Calculated properties

compound; space group; case; functional; remark; result; measured
TiSnSe₄; C2/m; freestanding sheet, 4-layer; r²SCAN+D3(BJ); -; density of states within about 0.2 eV of the Fermi level 0.281 states/eV per atom; -
ordered LiCl₀.₅Br₀.₅; P4̄m2; neutral missing Br atom (V_Br), pure-element reservoirs, 32-atom supercell; revTPSS; doubtful: it includes the strain energy of another functional's geometry; formation energy 4.11 eV; -
Zr₄SnSe₅Te₅; P3m1; Te-site Bi (Bi_Te) (site 5 of 5), substitution level 1/15; rVV10; -; substitution energy 1.58 eV; -
Ba2SrWO6; C2/m; P substituting for O (5-fold site), 1 in 24; HSE06; -; substitution energy 6.35 eV; -
Ti₄O₅; I4/m; Ti-site Cd (Cd_Ti), x_Cd = 25%; AM05; -; density of states within about 0.4 eV of the Fermi level 0.440 states/eV per atom; -
MgIrO4; P21/c; (001) surface, 5.0 Å film; r²SCAN; -; "mean distance to the nearest neighbour 1.876 Å; distance between the film's outermost nuclei 4.292 Å; shortest distance between two atoms 1.788 Å"; -
CuCrO₂; C2/m; -; PBEsol; -; "lattice constant a 4.930 Å; lattice constant b 2.958 Å; lattice constant c 5.962 Å"; -
Ni₃Fe; R3̄m; (112̄0) surface plane, 7.4 Å slab; r²SCAN; -; "density of states within about 0.2 eV of the Fermi level 0.913 states/eV per atom; spin polarisation near the Fermi level -64.36 %; largest spin moment on one atom 3.235 μB"; -
Li₂BaAs₂; I4/mmm; (1 0 0) surface plane, 9.0 Å slab; r²SCAN; -; ionization energy 2.88 eV; -
ThPtIn; P6̄2m; -; HSE03; -; calculated band gap 0.00 eV; -
RuPdGa₂; -; slab cut parallel to the (110) plane, ~9 Å thick, outermost Ga replaced by In; r²SCAN; -; density of states within about 0.2 eV of the Fermi level 0.509 states/eV per atom; -
SnGe₄Si; Cm; (0 1 0) surface plane, hydrogen-terminated film, 4.1 Å thick; r²SCAN; -; electron affinity 2.91 eV; -
Au₆GeBi₂; P3̄m1; -; r²SCAN; doubtful: it includes the strain energy of another functional's geometry; formation energy 0.09 eV per atom; -
TlNiO₃; Pnma; -; HSE06; -; "density of states within about 0.4 eV of the Fermi level 0.101 states/eV per atom; spin polarisation near the Fermi level 100 %; largest spin moment on one atom 1.206 μB"; -
MgCu₂SiS₄; I4̄2m; Si-site Sb (Sb_Si), substitution level 1/4; r²SCAN; -; "calculated widest gap near the Fermi level 1.134 eV; calculated gap between filled and empty levels 0.000 eV"; undoped MgCu2SiS4 (orthorhombic, Pmn21): band gap = 3.2 eV
Sr₂Pd₂Zn₃; C2/m; (1 1 0) surface plane, 11.4 Å slab; r²SCAN; -; "mean distance to the nearest neighbour 2.703 Å; distance between the film's outermost nuclei 10.46 Å; shortest distance between two atoms 2.467 Å"; -
wurtzite BeO; -; O-site H (H_O), substitution level 1/36; PBEsol; -; "calculated widest gap near the Fermi level 5.472 eV; calculated gap between filled and empty levels 0.954 eV"; undoped BeO (P63mc): band gap = 10.59 eV (ground-state structure, not zinc-blende)
LaBi₂Sb₂; Cmcm; (0 0 1) surface plane, 7.1 Å slab; LDA; -; surface energy 0.61 J/m²; -
Zr₂PdNi₂; -; slab cut parallel to the (100) plane, roughly 10 angstroms thick, using the ordered phase's crystallographic axes, outermost nickel atoms replaced by gold; r²SCAN; -; work function 3.79 eV; -
spinel Ni₂GeO₄; -; Ge-site Se (Se_Ge), substitution level 1/8; PBEsol+U; -; "net spin moment of the cell 32 μB; largest spin moment on one atom 1.688 μB"; -
Ti3Pt; Pm-3n; -; PBEsol+DMFT; -; "largest lasting moment of a d shell in the paramagnet 0.197 μB; largest instantaneous moment of a d shell 1.642 μB"; -
Ir2ZnAl; Fm-3m; (110) surface, 8.5 Å film; HSE06; -; density of states within about 0.2 eV of the Fermi level 0.324 states/eV per atom; -
Ga₂AlB₂P₅; Cm; Ga-site Cd (Cd_Ga) (site 2 of 2), substitution level 1/10; PBEsol; -; substitution energy 1.37 eV; -
SrBi₂S₄; Cmcm; S-site As (As_S) (next to 4 Bi), substitution level 1/16; DD-RSH-CAM; doubtful: the cell's symmetry or starting geometry may have kept it from a lower structure; "calculated widest gap near the Fermi level 0.707 eV; calculated gap between filled and empty levels 0.707 eV"; -
InBPAs; Pmm2; neutral P-on-B antisite defect (P_B), 32-atom supercell; r²SCAN+D3(BJ)-ATM+SOC; -; density of states within about 0.4 eV of the Fermi level 0.117 states/eV per atom; -
Ti2CrRh2CoAl2; P-4m2; Ru substituting for Rh (site 1 of 2), 1 in 8; r²SCAN; -; substitution energy 0.12 eV; -
Ca₄AuAg₂; R3̄m; neutral missing Ag atom (V_Ag), pure-element reservoirs, 28-atom supercell; PBEsol; -; formation energy 0.72 eV; -
WRh₃; P6₃/mmc; W-site Re (Re_W), x_Re = 16.7%; r²SCAN; -; density of states within about 0.4 eV of the Fermi level 0.744 states/eV per atom; -
HfCo₂P₂; P3̄m1; (101̄1) surface plane, 13.9 Å slab; r²SCAN+rVV10; -; surface energy 1.88 J/m²; -
Sc4IrNi2; R-3m; -; SevenNet-l3i5 (machine-learned potential); without LO-TO splitting; highest zone-center phonon 230 cm⁻¹; -
W₂MoReS₈; Imm2; neutral Re-on-W antisite defect (Re_W), pure-element reservoirs, 24-atom supercell; LDA; doubtful: it includes the strain energy of another functional's geometry; formation energy 1.70 eV; -
La4N2O; R-3m; -; MACE-MPA-0 (machine-learned potential); -; formation energy -1.70 eV per atom; -